When monoclinic VTaO₄ (P2/c, #13) is calculated with r2SCAN, the lattice constant a is 4.635 Å, the lattice constant b is 5.586 Å and the lattice constant c is 5.049 Å.
When a Sb dopant on a Sn site (Sb_Sn) in monoclinic Si₅Ge₄Sn (C2, #5) (16.7% Sb) is calculated with r2SCAN (remark: doubtful: the k-mesh, or the interpolation on it, may be too coarse), the lattice constant a is 12.52 Å, the lattice constant b is 5.643 Å and the lattice constant c is 8.879 Å.
We ran r2SCAN on hexagonal YRh₆Si₄ (P6̄m2, #187) and found that its lattice constant a is 6.964 Å and its lattice constant c is 3.765 Å.
When a P dopant on a Te site (P_Te) in trigonal HgZn₃S₃Te (P3m1, #156) (1 in 4) is calculated with r2SCAN, the lattice constant a is 3.969 Å, the lattice constant c is 13.29 Å, the mean distance from the doped site to its 4 nearest neighbours is 2.304 Å and the change in volume per atom is -2.873 %.
When Y6LiCu11Sn3Ge9 (P2) is calculated with r2SCAN, the lattice constant a is 5.826 Å, the lattice constant b is 10.40 Å and the lattice constant c is 9.211 Å.
We ran r2SCAN on Ga7As2Sb5 (I-4m2) and found that its lattice constant a is 4.252 Å and its lattice constant c is 41.85 Å.
We ran r2SCAN on Ag3AsSe4 (Pmn21) and found that its lattice constant a is 8.082 Å, its lattice constant b is 7.425 Å and its lattice constant c is 6.749 Å.
When monoclinic ZrMo₂O₈ (zirconium molybdate) (C2/m, #12) is calculated with r2SCAN+rVV10, the lattice constant a is 9.713 Å, the lattice constant b is 6.023 Å and the lattice constant c is 5.387 Å.